monoclinic Al3B2As5 [Cm, No. 8], P substituting for As (next to 2 Al and 2 B), 1 in every 25 substituted | LDA (remark: doubtful: it includes the strain energy of another functional's geometry) | substitution energy: -0.3 eV
Sr2MnPt3Si4 [P-4m2] | GGA-PBEsol | bulk modulus: 98 GPa
hexagonal Ru3Ni [P-6m2, No. 187] | GGA-PBEsol | density of states within about 0.4 eV of the Fermi level: 1.025 states/eV per atom
GaAlNSb [Cc], (010) surface, 7.5 Å film | r²SCAN | ionization energy: 4.6 eV
Zr3Co2Zn [P4/mmm] | r²SCAN | density of states within about 0.4 eV of the Fermi level: 0.901 states/eV per atom
orthorhombic Pd3CuZn [Cmcm, No. 63] | r2SCAN+SOC (remark: doubtful: it includes the strain energy of another functional's geometry) | energy of formation: -0.3 eV/atom
wolframite-type gallium tantalate [P2/c, No. 13], Li substituting for Ga, 1 in every 4 substituted | r²SCAN | net spin moment of the cell: 2 μB | largest spin moment on one atom: 0.350 μB
B2 TiRu, Hf substituting for Ru, 1 in every 16 substituted | r²SCAN | substitution energy: 3.1 eV
RbAlS2 [C2], neutral Rb vacancy, 32-atom cell | HSEsol | calculated widest gap near the Fermi level: 4.076 eV | largest spin moment on one atom: 0.106 μB
orthorhombic WNiSi(001) surface [Pnma, No. 62], 3.5 Å thick film | HISS | density of states within about 0.2 eV of the Fermi level: 0.591 states/eV per atom
HfTa4VC4 [P2/m] | r2SCAN+SOC | density of states within about 0.4 eV of the Fermi level: 0.320 states/eV per atom
trigonal YSc4InN6 [P3m1, No. 156], neutral In on the Sc site (site 1 of 4), 36 atoms per supercell | HSE | calculated widest gap near the Fermi level: 1.526 eV | calculated gap between filled and empty levels: 1.526 eV
VRu, slab cut parallel to the (110) plane, around 13 Å in thickness | vdW-DF-cx | density of states within about 0.2 eV of the Fermi level: 1.353 states/eV per atom
orthorhombic Ti3Ir2CuGaAl2(010) surface [Amm2, No. 38], 12.4 Å thick film | HSE | work function: 4.5 eV
KInP2S7 [C2], Si substituting for P, 1 in 6 | HSE | calculated widest gap near the Fermi level: 2.944 eV | calculated gap between filled and empty levels: 0.000 eV
tetragonal Co2PdSi2(100) surface [P4/mbm, No. 127], 6.6 Å thick film | PBEsol+SOC | net moment: 0.2 μB/atom
Ti2V3C4 [C2/m] | HISS | density of states within about 0.2 eV of the Fermi level: 0.306 states/eV per atom
monoclinic UFe4Al8 [C2/m, No. 12], neutral Al-site vacancy (12-fold site), 26 atoms per supercell | BLYP | density of states within about 0.4 eV of the Fermi level: 1.000 states/eV per atom | spin polarisation near the Fermi level: 17.38 % | net spin moment of the cell: 12.42 μB | largest spin moment on one atom: 1.437 μB
tetragonal SrAuCuSi2(100) surface [I-4m2, No. 119], 8.5 Å thick film | PET-OMAD-S (machine-learned potential) | surface energy: 1.0 J/m2
Ba2SrAu [P4/mmm], neutral Au vacancy, 32-atom cell, from the pure elements | r2SCAN+SOC (remark: doubtful: it includes the strain energy of another functional's geometry) | defect formation energy: 1.7 eV
monoclinic Co3PtNi2(110) surface [C2/m, No. 12], 9.7 Å thick film | r²SCAN | mean distance to the nearest neighbour: 2.403 Å | distance between the film's outermost nuclei: 8.671 Å | shortest distance between two atoms: 2.334 Å
monoclinic Ba2ThAg2Se5(100) surface [C2/m, No. 12], 6.3 Å thick film | HSE | calculated band gap: 1.2 eV
tetragonal TiNbSb [P4/nmm, No. 129] | PET-OMat-S (machine-learned potential) (remark: without LO-TO splitting) | top optical phonon: 256 cm-1
In3GaSb2As2 [Amm2] | HISS+SOC | calculated band gap: 0.7 eV
orthorhombic Cd2GeAs4 [Pnma, No. 62] | M05-2X | calculated widest gap near the Fermi level: 2.870 eV | calculated gap between filled and empty levels: 2.870 eV
TiRu2Ge, (110) film, about 8 Å thick, with Pb for the outermost Ge | HSE | calculated band gap: 0.0 eV
monoclinic SiGe8C [Cm, No. 8] | OFR2 | density of states within about 0.4 eV of the Fermi level: 0.082 states/eV per atom
orthorhombic cobalt chromate (CoCrO4) [Cmcm, No. 63], (110) surface plane, 4.5 Å thick film | r2SCAN+rVV10 | net moment: 0.5 μB/atom
TiMnFeAl [F-43m], (110) surface, 4.1 Å film | r²SCAN (remark: doubtful) | work function: 4.2 eV
orthorhombic Pd3Cu13 [Amm2, No. 38], neutral Pd on the Cu site (site 3 of 7), Pd-rich limit, 32-atom supercell | HSE (remark: doubtful: it includes the strain energy of another functional's geometry) | defect formation energy: -0.3 eV
BaSe3 [Pc], neutral Ba vacancy, 32-atom cell, Se-rich | HSE (remark: doubtful: it includes the strain energy of another functional's geometry) | defect formation energy: 1.9 eV
Cs2InCrBr6 [Fm-3m], neutral O interstitial, 30-atom cell, from the pure elements | r²SCAN (remark: not the ground state) | defect formation energy: -0.7 eV